DFT results

formula; symmetry; case; functional; result
ordered Sc0.125Al0.875N; No. 8; K(Al), atomically ordered alloy, substitution at the 2a Wyckoff site, 4 neighbouring N atoms, average site–N distance 1.91 Å; DD-RSH-CAM; "dNN(K–N) at q = +2 2.36 Å; K off-site displacement, q = +2 0.06 Å; dNN(K–N) at q = +1 2.36 Å; K off-site displacement, q = +1 0.06 Å; dNN(K–N) at q = 0 2.35 Å; K off-site displacement, q = 0 0.18 Å"
Al7BN8; No. 8; K(i), chemically ordered alloy; DD-RSH-CAM; dNN(K–N) at q = +1 2.29 Å